First-principles data

Q: What does rev-vdW-DF2 give for the band of the bend of OH bonded to Si (mixed with the Si-O stretch of OH bonded to Si; the higher in wavenumber of 2 such; one mode per cell) at the reacting site before the step O-HfCl3* + NH3 → O-HfCl2(NH2)* + HCl (earlier: HfCl4 binds at O-H and loses Cl as HCl) on α-cristobalite SiO2(101) with 4.9 single silanols per nm² (1.6 nm² cell) (remark: not checked against measurements)?
A: The infrared intensity (per cell, field normal to the surface) is 63 km/mol.